1. M-type GdTaO₄, lead substituting for tantalum, on 1 of 4 sublattice sites: HSE06 calculated largest energy gap near the Fermi level 3.357 eV, total spin moment per cell 27 μ_B, maximum spin magnetic moment on a single atom 6.847 μ_B